DFT results

LAK on r²SCAN geometries gives a Ga atom (bonded to 4 O; 2.11 Å from the defect) at an O vacancy holding one H (charge -1; as H on metal; the missing O was bonded to 1 In, 2 Ga and 1 Zn; nearest metals Ga at 1.8 Å, Ga at 2.1 Å, In at 2.3 Å, Zn at 2.4 Å and In at 3.7 Å) in amorphous InGaZnO4 (remark: such values missed their lab check; a learned potential made the glass; metals trap two of the electrons, and in HSE06 such forms are almost never as stable as charge +1) a ⁷¹Ga quadrupolar coupling constant C_Q of 36.5 MHz.
LAK on r²SCAN geometries predicts that a Ga atom (bonded to 4 O; 2.01 Å from the defect) at an O vacancy (charge +2; the missing O was bonded to 3 Ga; nearest metals Ga at 1.9 Å, Ga at 2.0 Å, Ga at 2.1 Å, Ga at 2.7 Å and Ga at 2.9 Å) in Ga$_2$O$_3$ in the amorphous phase (remark: such values missed their lab check; a learned potential made the glass) has a ⁷¹Ga quadrupolar coupling constant C_Q of 8.0 MHz.
r2SCAN predicts that a Ga atom (bonded to 4 O; 2.59 Å from the defect) at interstitial H (charge -1; as H on metal; nearest metals Ga at 1.6 Å, Ga at 1.9 Å, Ga at 2.6 Å, Zn at 2.7 Å and Zn at 3.2 Å) in amorphous Ga-Zn oxide (Ga:Zn = 2:1) (remark: such values missed their lab check; a learned potential made the glass; usually not the lowest form at this charge) has a ⁷¹Ga quadrupolar coupling constant C_Q of -13.3 MHz and a quadrupole asymmetry parameter η of 0.37.
r2SCAN predicts that a Ga atom (bonded to 4 O at 1.83 to 1.88 Å) (the higher in coupling of 2 such) in a-InGaZnO (In:Ga:Zn = 1:2:1) (pristine, quenched model 2) (remark: such values missed their lab check; a learned potential made the glass) has a ⁷¹Ga quadrupolar coupling constant C_Q of 11.5 MHz and a quadrupole asymmetry parameter η of 0.86.